Simulation summary

Task: estimate the PBEsol+D3 result for monoclinic Al₂B₄P₅N (Cm, No. 8) (remark: doubtful: it includes the strain energy of another functional's geometry).
Answer: mixing energy relative to Al₆P₅N and B₆P₅N in the P31m structure 76.69 meV/atom